DFT results

monoclinic ordered Sc0.4In0.2Al0.4N (space group C2/m, No. 12) / PET-OMat-S (machine-learned potential) / bulk modulus: 187 GPa
B2NP (space group I-42d), -2% uniaxial strain along [100] / vdW-DF-cx / strain-induced change in total energy: 4.767 meV per atom / σ_uniaxial (tensile > 0): -8.712 GPa